DFT results

Formula  Symmetry  System  Functional  Calculated energy gap [eV]
Ti2Ir  No. 227  under biaxial strain of +1.2% in the (111) plane  DFT-PBEsol  0.00